Calculated properties

Formula & Space group & System & Theory & Remark & Result \\
\hline
CuGe2Sn3O6 & P4mm & - & HSE06 hybrid DFT & doubtful: a missing or small moment may come from starting with too little spin, or none & net spin moment 0.0 Bohr magnetons per atom \\
GeZn$_5$O$_6$ & P3m1 & - & MACE-MPA-0 (machine-learned potential) & - & enthalpy of formation -1.4 eV atom⁻¹ \\
Co$_3$PtPdNi intermetallic & Pmm2 & - & GGA-PBEsol & - & net spin moment 1.1 Bohr magnetons per atom \\
V6PtPd & P4/mmm & +0.5% biaxial strain in the (001) plane & GGA-PBE & - & atomic volume 14 Å³ per atom \\